Simulation summary

| crystal | system | theory | remark | r(O-Ru) [Å] | perpendicular height above the outermost heavy atom of the adsorbate-free substrate [Å] |
|---|---|---|---|---|---|
| SiO₂(101) (α-cristobalite, 4.9 Si–CH₃ nm⁻²) | O atom (in O4Ru; bonded to Ru; one of 2 alike) of reacted RuO4 (turned into CH3O4Ru (with CH3 from the slab, on Si)), coverage 0.61 per nm² | r2SCAN+rVV10 | other products may be lower | 1.68 | 0.7 |